Simulation summary

tetragonal TbBi2O4Br (space group P4/mmm) | r2SCAN+D4 | bulk modulus B0 77 GPa
BaCuSi (space group P63/mmc) | r2SCAN meta-GGA | bulk modulus B0 54 GPa
monoclinic Nb2Se (space group C2/m) | r2SCAN+rVV10 | bulk modulus B0 134 GPa
orthorhombic Sr2Ga2F10·H2O (space group Cmce) | r2SCAN meta-GGA | bulk modulus B0 72 GPa
Ta2PtSe7 (space group C2/m) | r2SCAN+D4 | bulk modulus B0 35 GPa
tetragonal TiWRe (space group I4mm) | r2SCAN+rVV10 | bulk modulus B0 262 GPa
tetragonal Y3MgZn4 (space group P4/mmm) | r2SCAN+rVV10 | bulk modulus B0 65 GPa
rhombohedral Zn2InSbO6 (space group R3) | r2SCAN meta-GGA | bulk modulus B0 184 GPa
tetragonal Zr3Si (space group P4_2/n) | r2SCAN+rVV10 | bulk modulus B0 119 GPa
rhombohedral Bi3ScO6 (space group R-3) | r2SCAN meta-GGA | bulk modulus B0 74 GPa
monoclinic Ag3CdF6 (space group P2_1/c) | r2SCAN+rVV10 | bulk modulus B0 64 GPa
K2Sn2O3 (space group I213) | r2SCAN meta-GGA | bulk modulus B0 27 GPa